## α-silicon nitride (P31c), Cr replacing Si (CrSi), on the 6c site with 4 N neighbours at a mean 1.74 Å
DFT-r2SCAN results
distance from the Cr atom to its nearest neighbour, N (charge +2): 1.73 Å
displacement of the Cr atom from the lattice site (charge +2): 0.03 Å
distance from the Cr atom to its nearest neighbour, N (charge 0): 1.81 Å
displacement of the Cr atom from the lattice site (charge 0): 0.17 Å
distance from the Cr atom to its nearest neighbour, N (charge -1): 1.87 Å
displacement of the Cr atom from the lattice site (charge -1): 0.22 Å

## monoclinic ordered In0.125Al0.875N (Cm), Cr at an interstitial site (Cr_i), an ordered alloy
DFT-r2SCAN results
remark: this charge state isn't settled
distance from the Cr atom to its nearest neighbour, N (charge +2): 2.03 Å
distance from the Cr atom to its nearest neighbour, N (charge +1): 2.14 Å

## InN (indium nitride), Cr at an interstitial site (Cr_i)
DFT-HSE06 results
remark: this charge state isn't settled
distance from the Cr atom to its nearest neighbour, N (charge +3): 1.95 Å

## monoclinic YAl3N4 (Cm), Cr replacing Al (CrAl), an ordered alloy, on the 2a site with 4 N neighbours at a mean 1.95 Å
DFT-HSE06 results
distance from the Cr atom to its nearest neighbour, N (charge -1): 2.00 Å
displacement of the Cr atom from the lattice site (charge -1): 0.11 Å

## AlN (aluminum nitride), Cr replacing Al (CrAl)
DD-RSH-CAM results
distance from the Cr atom to its nearest neighbour, N (charge +1): 1.85 Å
displacement of the Cr atom from the lattice site (charge +1): 0.03 Å
distance from the Cr atom to its nearest neighbour, N (charge 0): 1.95 Å
displacement of the Cr atom from the lattice site (charge 0): 0.07 Å
distance from the Cr atom to its nearest neighbour, N (charge -1): 2.04 Å
displacement of the Cr atom from the lattice site (charge -1): 0.01 Å

## monoclinic ordered Ga0.125Al0.875N (Cm), Cr at an interstitial site (Cr_i), an ordered alloy
DFT-r2SCAN results
distance from the Cr atom to its nearest neighbour, N (charge +3): 2.02 Å
distance from the Cr atom to its nearest neighbour, N (charge +2): 2.07 Å
distance from the Cr atom to its nearest neighbour, N (charge +1): 2.12 Å

## orthorhombic Ta3N5 (tantalum(V) nitride) (Cmcm), Cr replacing Ta (CrTa), on the 8f site with 6 N neighbours at a mean 2.09 Å
DD-RSH-CAM results
distance from the Cr atom to its nearest neighbour, N (charge +1): 1.82 Å
displacement of the Cr atom from the lattice site (charge +1): 0.05 Å
distance from the Cr atom to its nearest neighbour, N (charge 0): 1.71 Å
displacement of the Cr atom from the lattice site (charge 0): 0.11 Å
distance from the Cr atom to its nearest neighbour, N (charge -1): 1.88 Å
displacement of the Cr atom from the lattice site (charge -1): 0.09 Å

## h-boron nitride, Cr replacing B (CrB)
r2SCAN+rVV10 results
distance from the Cr atom to its nearest neighbour, N (charge +1): 1.78 Å
displacement of the Cr atom from the lattice site (charge +1): 1.03 Å
distance from the Cr atom to its nearest neighbour, N (charge 0): 1.84 Å
displacement of the Cr atom from the lattice site (charge 0): 1.11 Å

## ScAl7N8 (Cm), Cr on Sc's site, an ordered alloy
DD-RSH-CAM results
distance from the Cr atom to its nearest neighbour, N (charge +2): 1.77 Å
displacement of the Cr atom from the lattice site (charge +2): 0.03 Å
distance from the Cr atom to its nearest neighbour, N (charge +1): 1.85 Å
displacement of the Cr atom from the lattice site (charge +1): 0.03 Å
distance from the Cr atom to its nearest neighbour, N (charge 0): 1.94 Å
displacement of the Cr atom from the lattice site (charge 0): 0.02 Å